| Compound | Symmetry | System | Method | Remark | Result |
|---|---|---|---|---|---|
| Ba₄PbSn₃O₁₂ | No. 229 | Cr(Sn) center, 1-in-6 replacement | hybrid DFT (HSE06) | doubtful | calculated largest E_g near the Fermi energy 2.008 eV |
| Zr3Au2In | P4/mmm | neutral Zr vacancy (next to 4 Au, 4 In and 4 Zr), 24-atom cell | r2SCAN+SOC | - | density of electronic states g(E) within roughly 0.4 eV on either side of the Fermi level 0.898 states/eV per atom |
| RbMgCrBr₆ | No. 149 | - | r2SCAN+rVV10 | doubtful | CBM effective mass 6.70 m0 |
| Zr₃Pt₂AuAl₃ | No. 157 | Au(Zr)× center, 54 atoms/cell | BLYP | - | density of electronic states g(E) within roughly 0.4 eV on either side of the Fermi level 0.556 states/eV per atom |
| V2Mo3 | R-3m | - | PET-OMAD-S (machine-learned potential) | - | isotropic shear modulus μ (Hill approximation) 72.12 GPa; isotropic Young's modulus in the Voigt–Reuss–Hill (VRH) scheme 195.5 GPa; C11 314.8 GPa; C12 171.3 GPa; C13 190.3 GPa; C33 294.4 GPa |
| NaLi₂CrO₄ | No. 121 | Ca(Na) center, 1-in-4 replacement | DFT (r2SCAN) | - | total magnetization of the cell 5 μB; maximum site-projected spin moment 1.190 μB |
| Ti4MoNi | P4/mmm | neutral Mo-on-Ti antisite (next to 4 Mo, 1 Ni and 9 Ti), 24-atom cell | N12 | - | density of electronic states g(E) within roughly 0.4 eV on either side of the Fermi level 1.358 states/eV per atom |
| ilmenite NiTiO3 | R-3 | (11-20) surface, 7.5 Å film | LDA+U | not the ground state | net magnetization 0.4 μ_B/atom |
| Rh4Ni | R-3m | (0001) surface, 10.7 Å film | WC | - | E_vac − E_F 5.2 eV |
| BaCO3 | Ama2 | K substituting for Ba, 12.5% K | DFT (PBEsol) | - | total magnetization of the cell 1 μB; maximum site-projected spin moment 0.052 μB |
| HfZrSSe₃ | No. 10 | - | LAK | - | calculated largest E_g near the Fermi energy 0.767 eV; calculated highest occupied to lowest unoccupied eigenvalue gap 0.767 eV |
| (110) Au₃Cu₂ surface | No. 139 | slab thickness = 6.0 Å | WC | - | density of electronic states g(E) within roughly 0.2 eV on either side of the Fermi level 0.315 states/eV per atom |
| Y₂Pd₆B | No. 123 | Vac(Pd)× center (14-fold site), 36-atom supercell, referenced to the pure elements | optB88-vdW | doubtful: it includes the strain energy of another functional's geometry | formation energy 0.3 eV |
| ordered Sn₀.₀₆₂₅Ge₀.₉₃₇₅ | No. 38 | Vac(Ge)× center (site 9 of 11), 32 atoms/cell | DFT (r2SCAN) | - | avg. 1NN radial relaxation around the defect (+ outward, − inward) -0.183 Å; maximum host-atom displacement 0.217 Å |
| NbSn₄S₈Se₂ | No. 164 | - | HSE06+D3(BJ) | - | density of electronic states g(E) within roughly 0.4 eV on either side of the Fermi level 0.124 states/eV per atom |
| (101) Sc₃Cu₂ surface | No. 123 | slab thickness = 12.6 Å | r2SCAN+D3(BJ)-ATM | - | density of electronic states g(E) within roughly 0.2 eV on either side of the Fermi level 0.967 states/eV per atom |